[harmonic transition-state theory on r2SCAN+rVV10//rev-vdW-DF2] Ta(NH2)F2* + H* → Ta(NH2)F* + HF* on the N-terminated ε-TaN(10-11) surface (remark: the same calculation in rev-vdW-DF2 missed its lab check on barriers; freeing the products takes more than this barrier; a reactant or product has no intact minimum): log10 of the forward rate constant in s⁻¹ (200 °C, per site at unit coverages) = -18.3, log10 of the forward rate constant in s⁻¹ (300 °C, per site at unit coverages) = -12.8, log10 of the forward rate constant in s⁻¹ (400 °C, per site at unit coverages) = -8.8
[harmonic transition-state theory on rev-vdW-DF2] decomposition of surface-bound SiH3F to surface-bound SiH3 and fluorine adatom on Mo(111) (remark: this method missed its lab check on barriers; it probably has a faster way to split; DFT didn't follow the whole path): log10 of the forward rate constant in s⁻¹ (200 °C) = 11.9, log10 of the forward rate constant in s⁻¹ (300 °C) = 12.2, log10 of the forward rate constant in s⁻¹ (400 °C) = 12.3, log10 of the backward rate constant in s⁻¹ (300 °C, per site at unit coverages) = -0.6, log10 of the reaction probability per collision from the gas (300 °C) = 0.0
[harmonic transition-state theory on r2SCAN+rVV10//rev-vdW-DF2] reaction CH3C(CH2)C(CH3)CH3* → dmbd* + H* on Al-terminated RuAl(100), dmbd: 2,3-dimethylbutadiene (remark: the same calculation in rev-vdW-DF2 missed its lab check on barriers): log10 of the forward rate constant in s⁻¹ (200 °C) = 1.4, log10 of the forward rate constant in s⁻¹ (300 °C) = 3.4, log10 of the forward rate constant in s⁻¹ (400 °C) = 4.8, log10 of the backward rate constant in s⁻¹ (300 °C, per site at unit coverages) = 4.0
[harmonic transition-state theory on RPBE//rev-vdW-DF2] reaction Ir(acac)3* + H* → Ir(acac)2* + Hacac* on Si-terminated IrSi(011) (axes b < a < c), Hacac: acetylacetone (enol), acac: acetylacetonate (remark: only an estimate, as no saddle converged): log10 of the forward rate constant in s⁻¹ (200 °C, per site at unit coverages) = -6.1, log10 of the forward rate constant in s⁻¹ (300 °C, per site at unit coverages) = -2.6, log10 of the forward rate constant in s⁻¹ (400 °C, per site at unit coverages) = -0.1, log10 of the backward rate constant in s⁻¹ (300 °C, per site at unit coverages) = -24.2
[harmonic transition-state theory on r2SCAN+rVV10//rev-vdW-DF2] the reaction AlCl* → Al* + Cl* on Al/Rh-terminated RhAl(110) (remark: the same calculation in rev-vdW-DF2 missed its lab check on barriers): log10 of the forward rate constant in s⁻¹ (200 °C) = 1.3, log10 of the forward rate constant in s⁻¹ (300 °C) = 3.3, log10 of the forward rate constant in s⁻¹ (400 °C) = 4.6, log10 of the backward rate constant in s⁻¹ (300 °C, per site at unit coverages) = 10.8, log10 of the reaction probability per collision from the gas (300 °C) = 0.0
[harmonic transition-state theory on rev-vdW-DF2] loss of Cl from Al(N(CH3)2)3Cl* to form Al(N(CH3)2)3* + Cl* on the Al3Sc(111) facet with a mixed aluminum–scandium top layer (remark: this method missed its lab check on barriers): log10 of the forward rate constant in s⁻¹ (200 °C) = 7.9, log10 of the forward rate constant in s⁻¹ (300 °C) = 9.1, log10 of the forward rate constant in s⁻¹ (400 °C) = 9.9, log10 of the backward rate constant in s⁻¹ (300 °C, per site at unit coverages) = 5.8
[harmonic transition-state theory on r2SCAN+rVV10//rev-vdW-DF2] reaction HCl* → Cl* + H* on Si-terminated tetragonal MoSi2(112) precovered with 4.8 Si per nm², 1.24 nm² cell (remark: the same calculation in rev-vdW-DF2 missed its lab check on clean surfaces' barriers): log10 of the forward rate constant in s⁻¹ (200 °C) = 10.1, log10 of the forward rate constant in s⁻¹ (300 °C) = 10.4, log10 of the forward rate constant in s⁻¹ (400 °C) = 10.6, log10 of the reaction probability per collision from the gas (300 °C) = -0.7
[harmonic transition-state theory on rev-vdW-DF2] dissociation of adsorbed CH2C into adsorbed CHC and adsorbed H on the Ru/Si-terminated (110) surface of CsCl-type RuSi (remark: this method missed its lab check on barriers): log10 of the forward rate constant in s⁻¹ (200 °C) = -0.5, log10 of the forward rate constant in s⁻¹ (300 °C) = 2.0, log10 of the forward rate constant in s⁻¹ (400 °C) = 3.7, log10 of the backward rate constant in s⁻¹ (300 °C, per site at unit coverages) = 7.4
[harmonic transition-state theory on r2SCAN+rVV10//rev-vdW-DF2] breakdown of Al(CH2CHCH2)(C2H5) already adsorbed on Al/Co-terminated CoAl(110) into Al(C2H5)* and CH2CHCH2* (remark: the same calculation in rev-vdW-DF2 missed its lab check on barriers; the slab's lower magnetic state isn't used): log10 of the forward rate constant in s⁻¹ (200 °C) = 11.4, log10 of the forward rate constant in s⁻¹ (300 °C) = 11.6, log10 of the forward rate constant in s⁻¹ (400 °C) = 11.8, log10 of the backward rate constant in s⁻¹ (300 °C, per site at unit coverages) = 9.0
[harmonic transition-state theory on RPBE//rev-vdW-DF2] CH3NH* → CH2NH* + H* on the Al-terminated Al3Ti(110) surface: log10 of the forward rate constant in s⁻¹ (200 °C) = -4.3, log10 of the forward rate constant in s⁻¹ (300 °C) = -1.4, log10 of the forward rate constant in s⁻¹ (400 °C) = 0.7, log10 of the backward rate constant in s⁻¹ (300 °C, per site at unit coverages) = 8.3
[harmonic transition-state theory on r2SCAN+rVV10//rev-vdW-DF2] Ru(acac)(CO)2* dissociation on Ru(10-11) (forming Ru(CO)2* + acac*), acac: acetylacetonate (remark: the same calculation in rev-vdW-DF2 missed its lab check on barriers): log10 of the forward rate constant in s⁻¹ (200 °C) = -1.3, log10 of the forward rate constant in s⁻¹ (300 °C) = 1.0, log10 of the forward rate constant in s⁻¹ (400 °C) = 2.7, log10 of the backward rate constant in s⁻¹ (300 °C, per site at unit coverages) = -4.0
[harmonic transition-state theory on rev-vdW-DF2] reaction cyclo[CH(SiI)CHCHCHCH]* → (Cp)* + SiI* on Sc/Si-terminated ScSi(010) (axes c < a < b) (remark: this method missed its lab check on barriers; the path may rise further; a lower path, on which other bonds change too, may exist; the barrier may be far too high, as the path may not begin at the reactant's lowest pose; only an estimate, as no saddle converged): log10 of the forward rate constant in s⁻¹ (200 °C) = 4.3, log10 of the forward rate constant in s⁻¹ (300 °C) = 5.6, log10 of the forward rate constant in s⁻¹ (400 °C) = 6.5
[harmonic transition-state theory on rev-vdW-DF2] cyclo[CH2CH2CH2CHCH](ads) → cyclo[CH2CH2CHCHCH](ads) + H(ads) over Al-terminated Al3Ta (110) (remark: this method missed its lab check on barriers): log10 of the forward rate constant in s⁻¹ (200 °C) = 3.2, log10 of the forward rate constant in s⁻¹ (300 °C) = 4.9, log10 of the forward rate constant in s⁻¹ (400 °C) = 6.2, log10 of the reaction probability per collision from the gas (300 °C) = -7.5
[harmonic transition-state theory on RPBE//rev-vdW-DF2] reaction cyclo[CH2CH2CHCHCH]* → CpH* + H* on Si-terminated C54-TiSi2(111): log10 of the forward rate constant in s⁻¹ (200 °C) = 6.1, log10 of the forward rate constant in s⁻¹ (300 °C) = 7.3, log10 of the forward rate constant in s⁻¹ (400 °C) = 8.1, log10 of the backward rate constant in s⁻¹ (300 °C, per site at unit coverages) = 10.4
[harmonic transition-state theory on r2SCAN+rVV10//rev-vdW-DF2] Pt(CH2)* fragmentation yielding Pt* and CH2* on PtSi(011) with Si as the terminating layer (crystal axes b < a < c) (remark: the same calculation in rev-vdW-DF2 missed its lab check on barriers; the saddle has no imaginary mode on a rigid slab): log10 of the forward rate constant in s⁻¹ (200 °C) = 7.1, log10 of the forward rate constant in s⁻¹ (300 °C) = 8.0, log10 of the forward rate constant in s⁻¹ (400 °C) = 8.7, log10 of the backward rate constant in s⁻¹ (300 °C, per site at unit coverages) = 10.7
[harmonic transition-state theory on rev-vdW-DF2] SiHCl2* → SiCl2* + H* on the Si-terminated Mo3Si(110) surface (remark: this method missed its lab check on barriers): log10 of the forward rate constant in s⁻¹ (200 °C) = 9.1, log10 of the forward rate constant in s⁻¹ (300 °C) = 9.8, log10 of the forward rate constant in s⁻¹ (400 °C) = 10.3, log10 of the backward rate constant in s⁻¹ (300 °C, per site at unit coverages) = 11.5
[harmonic transition-state theory on RPBE//rev-vdW-DF2] Ta(CH3)3Cl2* → Ta(CH2)(CH3)2Cl2* + H* on the Si-terminated TaSi2(10-12) surface (remark: the barrier may be too low, as DFT didn't follow the whole path; the reactant is unbound in this method, so this means little): log10 of the forward rate constant in s⁻¹ (200 °C) = 8.5, log10 of the forward rate constant in s⁻¹ (300 °C) = 9.3, log10 of the forward rate constant in s⁻¹ (400 °C) = 9.9
[harmonic transition-state theory on rev-vdW-DF2] the reaction Ni(cyclo[CCHCHCHCH])(Cp)* → Ni(Cp)* + cyclo[CCHCHCHCH]* on Al/Ni-terminated NiAl(110) (remark: this method missed its lab check on barriers; the saddle has no imaginary mode on a rigid slab): log10 of the forward rate constant in s⁻¹ (200 °C) = 7.6, log10 of the forward rate constant in s⁻¹ (300 °C) = 8.5, log10 of the forward rate constant in s⁻¹ (400 °C) = 9.1, log10 of the backward rate constant in s⁻¹ (300 °C, per site at unit coverages) = 7.3
[harmonic transition-state theory on optB88-vdW//rev-vdW-DF2] CHNH2* → CNH2* + H* on the Si-terminated NiSi2(111) surface (remark: the same calculation in rev-vdW-DF2 missed its lab check on barriers): log10 of the forward rate constant in s⁻¹ (200 °C) = -1.8, log10 of the forward rate constant in s⁻¹ (300 °C) = 0.8, log10 of the forward rate constant in s⁻¹ (400 °C) = 2.6, log10 of the backward rate constant in s⁻¹ (300 °C, per site at unit coverages) = 6.0
[harmonic transition-state theory on rev-vdW-DF2] decomposition of surface-bound CH2CHCH2O to surface-bound CH2CHCHO and hydrogen adatom on Rh(111) (remark: this method missed its lab check on barriers): log10 of the forward rate constant in s⁻¹ (200 °C) = 12.2, log10 of the forward rate constant in s⁻¹ (300 °C) = 12.3, log10 of the forward rate constant in s⁻¹ (400 °C) = 12.5, log10 of the backward rate constant in s⁻¹ (300 °C, per site at unit coverages) = 5.4
[harmonic transition-state theory on RPBE//rev-vdW-DF2] breakdown of SiF3N(CH3)2 already adsorbed on Co/Si-terminated CoSi(100) into N(CH3)2* and SiF3* (remark: the saddle is mainly another motion than the bond's breaking; the reactant is unbound in this method, so this means little): log10 of the forward rate constant in s⁻¹ (200 °C) = 5.4, log10 of the forward rate constant in s⁻¹ (300 °C) = 6.6, log10 of the forward rate constant in s⁻¹ (400 °C) = 7.4
[harmonic transition-state theory on rev-vdW-DF2] CHCHCH* dissociation to CHCHC* + H* on Ni-terminated δ-Ni2Si(100) (cell axes ordered b < a < c) (remark: this method missed its lab check on barriers): log10 of the forward rate constant in s⁻¹ (200 °C) = 7.5, log10 of the forward rate constant in s⁻¹ (300 °C) = 8.5, log10 of the forward rate constant in s⁻¹ (400 °C) = 9.3, log10 of the backward rate constant in s⁻¹ (300 °C, per site at unit coverages) = 9.4
[harmonic transition-state theory on r2SCAN+rVV10//rev-vdW-DF2] the reaction CH3CHCH2* → CH3CHCH* + H* on N/Ti-terminated TiN(100) (remark: the same calculation in rev-vdW-DF2 missed its lab check on barriers): log10 of the forward rate constant in s⁻¹ (200 °C) = -1.7, log10 of the forward rate constant in s⁻¹ (300 °C) = 0.9, log10 of the forward rate constant in s⁻¹ (400 °C) = 2.6, log10 of the backward rate constant in s⁻¹ (300 °C, per site at unit coverages) = 7.2, log10 of the reaction probability per collision from the gas (300 °C) = -10.2
[harmonic transition-state theory on r2SCAN+rVV10//rev-vdW-DF2] decomposition of surface-bound CH4 to surface-bound CH3 and H on Ir(111) with 5.8 coadsorbed I atoms per nm², 1.03 nm² cell (remark: the same calculation in rev-vdW-DF2 missed its lab check on clean surfaces' barriers): log10 of the forward rate constant in s⁻¹ (200 °C) = 3.2, log10 of the forward rate constant in s⁻¹ (300 °C) = 4.5, log10 of the forward rate constant in s⁻¹ (400 °C) = 5.4, log10 of the backward rate constant in s⁻¹ (300 °C, per site at unit coverages) = 5.8, log10 of the reaction probability per collision from the gas (300 °C, if the layer doesn't block it) = -6.4
[harmonic transition-state theory on optB88-vdW//rev-vdW-DF2] reaction Al(acac)I* → AlI* + acac* on Al-terminated θ-CuAl2(001), acac: acetylacetonate (remark: the same calculation in rev-vdW-DF2 missed its lab check on barriers; the surface itself rearranges): log10 of the forward rate constant in s⁻¹ (200 °C) = 1.6, log10 of the forward rate constant in s⁻¹ (300 °C) = 3.6, log10 of the forward rate constant in s⁻¹ (400 °C) = 5.0, log10 of the backward rate constant in s⁻¹ (300 °C, per site at unit coverages) = 7.3
[harmonic transition-state theory on r2SCAN+rVV10//rev-vdW-DF2] the reaction N2H4* + Cl* → NH2NH* + HCl* on Ni(111) (remark: the same calculation in rev-vdW-DF2 missed its lab check on barriers; probably too high; only an estimate, as no saddle converged): log10 of the forward rate constant in s⁻¹ (200 °C, per site at unit coverages) = 0.4, log10 of the forward rate constant in s⁻¹ (300 °C, per site at unit coverages) = 2.8, log10 of the forward rate constant in s⁻¹ (400 °C, per site at unit coverages) = 4.6, log10 of the backward rate constant in s⁻¹ (300 °C, per site at unit coverages) = 11.6
[harmonic transition-state theory on r2SCAN+rVV10//rev-vdW-DF2] the reaction CH3CH(CH3)OH* → CH3CH(CH3)O* + H* on Al-terminated γ-TiAl(110) (remark: the same calculation in rev-vdW-DF2 missed its lab check on barriers; the slab's lower magnetic state isn't used): log10 of the forward rate constant in s⁻¹ (200 °C) = 9.9, log10 of the forward rate constant in s⁻¹ (300 °C) = 10.4, log10 of the forward rate constant in s⁻¹ (400 °C) = 10.8, log10 of the backward rate constant in s⁻¹ (300 °C, per site at unit coverages) = -0.9, log10 of the reaction probability per collision from the gas (300 °C) = 0.0
[harmonic transition-state theory on optB88-vdW//rev-vdW-DF2] SiH2(CH3)2* fragmentation step giving SiH2CH3* + CH3* on an Cu(111) slab (remark: the same calculation in rev-vdW-DF2 missed its lab check on barriers; only an estimate, as no saddle converged): log10 of the forward rate constant in s⁻¹ (200 °C) = 2.0, log10 of the forward rate constant in s⁻¹ (300 °C) = 3.8, log10 of the forward rate constant in s⁻¹ (400 °C) = 5.2, log10 of the backward rate constant in s⁻¹ (300 °C, per site at unit coverages) = 9.0, log10 of the reaction probability per collision from the gas (300 °C) = -8.3
[harmonic transition-state theory on optB88-vdW//rev-vdW-DF2] the reaction CHCHC(CHC)CHCH* + O* → CHCHC(CHC)CHC* + OH* on Co(0001) (remark: the same calculation in rev-vdW-DF2 missed its lab check on barriers): log10 of the forward rate constant in s⁻¹ (200 °C, per site at unit coverages) = 0.3, log10 of the forward rate constant in s⁻¹ (300 °C, per site at unit coverages) = 2.6, log10 of the forward rate constant in s⁻¹ (400 °C, per site at unit coverages) = 4.2, log10 of the backward rate constant in s⁻¹ (300 °C, per site at unit coverages) = 5.0
[harmonic transition-state theory on optB88-vdW//rev-vdW-DF2] AlH(CH3)2Cl* + Ir(CO)3* -> Al(CH3)2Cl* + IrH(CO)3* on Al/Ir-terminated IrAl (110) (remark: the same calculation in rev-vdW-DF2 missed its lab check on barriers; a bond is so stretched that an adsorbate may be little more than its pieces): log10 of the forward rate constant in s⁻¹ (200 °C, per site at unit coverages) = 2.1, log10 of the forward rate constant in s⁻¹ (300 °C, per site at unit coverages) = 4.0, log10 of the forward rate constant in s⁻¹ (400 °C, per site at unit coverages) = 5.3
[harmonic transition-state theory on RPBE//rev-vdW-DF2] dissociation of CHNH2* into CNH2* and H* on the Si-terminated TiSi(210) surface (lattice parameters b < c < a): log10 of the forward rate constant in s⁻¹ (200 °C) = 3.8, log10 of the forward rate constant in s⁻¹ (300 °C) = 5.4, log10 of the forward rate constant in s⁻¹ (400 °C) = 6.6, log10 of the backward rate constant in s⁻¹ (300 °C, per site at unit coverages) = 8.8
[harmonic transition-state theory on rev-vdW-DF2] SiFCH3* fragmentation step giving CH3* + SiF* on an W(110) slab (remark: this method missed its lab check on barriers): log10 of the forward rate constant in s⁻¹ (200 °C) = 9.2, log10 of the forward rate constant in s⁻¹ (300 °C) = 9.8, log10 of the forward rate constant in s⁻¹ (400 °C) = 10.2, log10 of the backward rate constant in s⁻¹ (300 °C, per site at unit coverages) = 2.9